Calculated properties

- Nb_3/h-BN monolayer, lowest-energy isomer identified, without surface reaction: DFT-PBEsol (remark: the same calculation in r2SCAN+rVV10 missed its lab check; the program warned about an electronic state) mean adsorption energy per atom relative to free atoms (positive = exothermic) 4.50 eV
- Mo ad-cluster of 4 atoms on a freestanding MoS2 sheet one layer thick, lacking one in 16 of its top S atoms, lowest-energy isomer identified, without surface reaction: HSE06+D3(BJ)//r2SCAN+rVV10 (remark: the same calculation in r2SCAN+rVV10 missed its lab check; rests on an intact structure that is metastable against reacting with the surface) mean adsorption energy per atom relative to free atoms (positive = exothermic) 3.75 eV
- a 2-atom Cu cluster on Si(100)-(2×1), with one F on each dimer atom, lowest form found, including any reaction with the surface: HSE06+D3(BJ)//r2SCAN+rVV10 (remark: the same calculation in r2SCAN+rVV10 missed its lab check; an atom lies within the surface; it reacts with the surface, and a lower structure may well be missing) mean adsorption energy per atom relative to free atoms (positive = exothermic) 2.19 eV
- tin cluster (n = 2) on a bare alpha-phase Al2O3(0001) substrate, lowest-energy isomer identified, without surface reaction: DFT-PBEsol (remark: the same calculation in r2SCAN+rVV10 missed its lab check; the program warned about an electronic state) mean adsorption energy per atom relative to free atoms (positive = exothermic) 2.56 eV
- a 6-atom Pt cluster on bare wurtzite ZnO(10-10), lowest form found, unreacted with the surface: DFT-PBEsol (remark: the same calculation in r2SCAN+rVV10 missed its lab check; rests on an intact structure that is metastable against reacting with the surface; the program warned about an electronic state) mean adsorption energy per atom relative to free atoms (positive = exothermic) 4.81 eV
- cluster of 6 Mo atoms on the bare monoclinic HfO2(-111) surface, lowest-energy isomer identified, without surface reaction: HSE06+D3(BJ)//r2SCAN+rVV10 (remark: the same calculation in r2SCAN+rVV10 missed its lab check) mean adsorption energy per atom relative to free atoms (positive = exothermic) 3.56 eV, splitting energy into 4-atom + 2-atom adsorbed clusters 2.93 eV